Computed values

With r2SCAN, of the electrons alone, at long wavelengths, we obtain for Sr2WO5 (Pna21) a refractive index of 2.013 and a birefringence of 0.073.
Calculations on PbZnF6 (R-3) with r2SCAN, of the electrons alone, at long wavelengths yield a refractive index of 1.641 and a birefringence of 0.031.
With r2SCAN, of the electrons alone, at long wavelengths, we obtain for As2AuI8Li (C2, No. 5) a refractive index of 2.358 and a birefringence of 0.336.
With r2SCAN, of the electrons alone, at long wavelengths, we obtain for Mg3GaN3 (R3m) a refractive index of 2.268 and a birefringence of 0.035.
Calculations on BaCaF4 (Cmc2_1, No. 36) with r2SCAN, of the electrons alone, at long wavelengths yield a refractive index of 1.477 and a birefringence of 0.025.
Calculations on AsRuTa (F-43m, No. 216) with PBEsol, of the electrons alone, at long wavelengths yield a refractive index of 4.470 and a birefringence of 0.000.
Calculations on CsAgCl2 (Cmcm) with r2SCAN, of the electrons alone yield a refractive index of 1.761 and a birefringence of 0.021.
With r2SCAN, of the electrons alone, at long wavelengths, we obtain for Br2Sr (Pmn2_1, No. 31) a refractive index of 1.740 and a birefringence of 0.009.
With r2SCAN, of the electrons alone, at long wavelengths, we obtain for Cu3O4V (Pmn2_1, No. 31) a refractive index of 3.107 and a birefringence of 0.708.
With r2SCAN, of the electrons alone, at long wavelengths, we obtain for Sr7W4O19 (C2/c) a refractive index of 2.049 and a birefringence of 0.068.
Calculations on LuAc2GaO6 (Fm-3m) with r2SCAN, of the electrons alone, at long wavelengths yield a refractive index of 2.130 and a birefringence of 0.000.
With r2SCAN, of the electrons alone, at long wavelengths, we obtain for FNa2P3Th2 (R3m, No. 160) a refractive index of 2.790 and a birefringence of 1.100.
Calculations on MgBe4S5 (Cmc21) with r2SCAN, of the electrons alone yield a refractive index of 2.172 and a birefringence of 0.022.
With r2SCAN, of the electrons alone, we obtain for AsGaSi2 (R3m, No. 160) a refractive index of 3.428 and a birefringence of 0.124.
With r2SCAN, of the electrons alone, at long wavelengths, we obtain for ReTc5Sn2As12 (Cmc21) a refractive index of 4.989 and a birefringence of 0.021.
Calculations on Bi2S2Te (P3m1, No. 156) with r2SCAN, of the electrons alone, at long wavelengths yield a refractive index of 3.580 and a birefringence of 1.200.
Calculations on Cs2F6GaNa (Fm-3m, No. 225) with r2SCAN, of the electrons alone, at long wavelengths yield a refractive index of 1.510 and a birefringence of 0.000.
With r2SCAN, of the electrons alone, at long wavelengths, we obtain for tetragonal KN3 a refractive index of 1.574 and a birefringence of 0.222. Experimentally, KN3 (I4/mcm) has a size of the birefringence of 0.14 (at 589 nm, approximate value).
Calculations on delafossite CuO2Rh (R-3m, No. 166) with r2SCAN, of the electrons alone yield a refractive index of 3.118 and a birefringence of 0.273.
Calculations on CaCoCsH6 (F-43m, No. 216) with r2SCAN, of the electrons alone, at long wavelengths yield a refractive index of 1.894 and a birefringence of 0.000.
With r2SCAN, of the electrons alone, at long wavelengths, we obtain for NaBi2O2Cl3 (I4/mmm) a refractive index of 2.099 and a birefringence of 0.316.
With r2SCAN, of the electrons alone, at long wavelengths, we obtain for Sc3IF8 (Amm2) a refractive index of 1.566 and a birefringence of 0.135.
With r2SCAN, of the electrons alone, at long wavelengths, we obtain for InNbO4 (P2/c, No. 13) a refractive index of 2.199 and a birefringence of 0.106.
Calculations on LiCa2AgP2 (Pnma) with r2SCAN, of the electrons alone, at long wavelengths yield a refractive index of 3.010 and a birefringence of 0.026.